2L WS2 (R-type, midpoint of the AbA BcB → AbA CaC path), biaxial strain of -1%, stacking sequence read from the bottom up, capital letters denote anions / r2SCAN+rVV10 (remark: not checked against measurements) / stacking energy relative to AbA BcB: 13.24 meV per unit cell / van der Waals gap (distance between facing atomic planes): 3.250 Å